First-principles data

* 4H-SiC (P63mc), B on Si's site next to interstitial O, 4H polytype, charge -1, Cs symmetry, local vibrational mode: the 3rd highest of 5: r²SCAN (remark: may lie within the host's longitudinal optical band) share of the mode's kinetic energy (on the defect's B) 0.35, share of the mode's kinetic energy (on a C 1.42 Å from the defect's O) 0.26, share of the mode's kinetic energy (on the defect's O) 0.06, share of the mode's kinetic energy (on a C 1.75 Å from the defect's B) 0.06, share of the mode's kinetic energy (on a C 1.72 Å from the defect's B) 0.04, share of the mode's kinetic energy (on a C 1.73 Å from the defect's B) 0.04
* InP (indium monophosphide), C at the P position adjacent to Si at the In position, charge 0, C3v symmetry, local vibrational mode: the highest of 6 found about its light atoms, shared by the defect's Si and C: r²SCAN (remark: further local modes may be missing) share of the mode's kinetic energy (on the defect's C) 0.80, share of the mode's kinetic energy (on the defect's Si) 0.19, angle of the motion from a ⟨111⟩ direction (for the defect's C) 0 degrees
* GaN (gallium mononitride), Be at the Ga position adjacent to Sc at the Ga position, charge 0, Cs symmetry, local vibrational mode: the 2nd highest of 5: r²SCAN share of the mode's kinetic energy (on the defect's Be) 0.52, share of the mode's kinetic energy (on an N 1.71 Å from the defect's Be) 0.13, share of the mode's kinetic energy (on an N 1.70 Å from the defect's Be) 0.13, share of the mode's kinetic energy (on an N 1.67 Å from the defect's Be) 0.04, angle of the motion from the c axis (for the defect's Be) 84 degrees
* sapphire (aluminum(III) oxide), C at the Al position adjacent to Mg at the Al position, charge +3, C1 symmetry, local vibrational mode: the 2nd highest of 3: r²SCAN (remark: the ground state's spin is unsure) share of the mode's kinetic energy (on the defect's C) 0.74, share of the mode's kinetic energy (on an O 1.30 Å from the defect's C) 0.12, share of the mode's kinetic energy (on an O 1.31 Å from the defect's C) 0.10, angle of the motion from the c axis (for the defect's C) 89 degrees
* GaP (gallium monophosphide), O at the P position, charge 0, C3v symmetry, local vibrational mode: the only one, 2-fold degenerate: r²SCAN (remark: may lie within the host's longitudinal optical band) share of the mode's kinetic energy (on the defect's O) 0.77, share of the mode's kinetic energy (on a Ga 2.01 Å from the defect's O, the highest in share of 3 such) 0.02, share of the mode's kinetic energy (on a Ga 2.01 Å from the defect's O, the 2nd highest in share of 3 such) 0.02, share of the mode's kinetic energy (on a Ga 2.01 Å from the defect's O, the 3rd highest in share of 3 such) 0.02
* zinc-blende GaAs (F-43m), N on As's site next to a vacancy of As, charge +1, C1 symmetry, local vibrational mode: the highest of 3, mainly a stretch of Ga-N: r²SCAN (remark: the cell may be too small) share of the mode's kinetic energy (on the defect's N) 0.92, share of the mode's kinetic energy (on a Ga 1.98 Å from the defect's N) 0.07, angle of the motion from a ⟨111⟩ direction (for the defect's N) 18 degrees
* 2H-moly disulfide, Cl at the S position adjacent to O at the S position, 2H polytype, at the measured lattice, charge +1, C3v symmetry, local vibrational mode: the 2nd highest of 3, 2-fold degenerate: r²SCAN share of the mode's kinetic energy (on the defect's O) 0.88, share of the mode's kinetic energy (on a Mo 2.05 Å from the defect's O, the highest in share of 3 such) 0.04, share of the mode's kinetic energy (on a Mo 2.05 Å from the defect's O, the 2nd highest in share of 3 such) 0.04, share of the mode's kinetic energy (on a Mo 2.05 Å from the defect's O, the 3rd highest in share of 3 such) 0.04